DFT results

| formula | system | theory | remark | result |
|---|---|---|---|---|
| Cu in the Σ = 5 (310) symmetric tilt boundary of fcc Rh, tilt axis [001] | substitutional at Rh site, 1.09 solute atoms/nm² | r2SCAN + Landauer transport | this method missed its lab check on pure metals' clean boundaries; may not be converged | change in specific resistance relative to the clean grain boundary 0.012 fΩ m²; specific resistance (resistance × area) 0.537 fΩ m²; mean reflection coefficient for electrons 55.9 %; ballistic Landauer conductance per unit area 1.042 ×10¹⁵ S/m² |
| the reaction CH3C(O)NCH* → CH3C(O)NC* + H* on Ir(111) | - | optB88-vdW//rev-vdW-DF2 | not checked against measurements | ΔE of reaction with adsorbates at infinite separation -0.28 eV |
| α-cristobalite SiO2(101) terminated by 4.9 non-geminal single silanol groups per nm² | reaction O-AlEt2* + NH3 → O-AlEt(NH2)* + C2H6 (co-reactant's ligand exchange; following O-H* + AlEt3 → O-AlEt2* + C2H6; the grafted Al is bonded to one O and one OH of the surface), 1.63 nm² supercell | transition-state theory on r2SCAN+rVV10 | this method missed its lab check on barriers | base-10 logarithm of the per-site rate (s⁻¹, per free site) of barrier crossing from the gas at 1 Torr and 300 °C 4.6; base-10 logarithm of the per-site rate (s⁻¹, per free site) of barrier crossing from the gas at 1 Torr and 400 °C 4.2; log10 of the rate coefficient in s⁻¹ for crossing the barrier out of the adsorbed state at 100 °C 3.8; log10 of the rate coefficient in s⁻¹ for crossing the barrier out of the adsorbed state at 200 °C 5.6; log10 of the rate coefficient in s⁻¹ for crossing the barrier out of the adsorbed state at 300 °C 6.8; log10 of the rate coefficient in s⁻¹ for crossing the barrier out of the adsorbed state at 400 °C 7.7 |
| tetragonal (P42/nmc) Hf0.5Zr0.5O2 with Ge on 6.25% of the cation sites | stress-free, one quasi-random Hf15Zr15Ge2O64 cell | r2SCAN meta-GGA | not checked against measurements | pseudocubic lattice parameter, shortest axis 5.064 Å; intermediate pseudocubic lattice constant 5.068 Å; maximum pseudocubic lattice parameter 5.228 Å |
| a-InGaZnO4 obtained at a quenching rate of 3 K ps⁻¹ | O atom (bonded to 1 In, 1 Ga and 2 Zn; 3.65 Å from the defect) at interstitial H (charge +1; as a hydroxyl; nearest metals Ga at 2.5 Å, Ga at 2.6 Å, In at 2.6 Å, In at 2.7 Å and In at 2.7 Å) | LAK on r2SCAN geometries | such values missed their lab check; a learned potential made the glass | ¹⁷O quadrupole coupling C_Q (eQV_zz/h) -2.39 MHz |
| dissociation of adsorbed Ti(NH3)Br into adsorbed Ti(NH3) and Br on the N/Ti-terminated TiN(100) surface | - | rev-vdW-DF2 | this method missed its lab check; the top lies below the separated reactants or products | transition-state energy relative to the adsorbed reactant 0.79 eV |
| silicon substituted on the zirconium site at the 180° domain wall on (010) in ferroelectric Pca2_1 ZrO2 | sign-flipped tetragonal distortion, zero polar-layer shift, Pbca-like at the wall, q = 0, defect at x = 0, y = 0, z = 0 of the nonpolar parent cell, areal density 1/(54 Å²) on the wall | PBEsol on r2SCAN+rVV10 geometries | not checked against measurements | energy of attraction between the defect and the domain wall (negative if they repel) 0.013 eV; abs(ΔE) between the two domains 0.000 eV |
| the gas-phase reaction TeH(NEtMe) → Te + HNEtMe | - | r2SCAN-D4//PBE0-D3(BJ) | not checked against measurements; the products need a change of spin | ΔH‡ (298 K), one step 120.6 kJ/mol |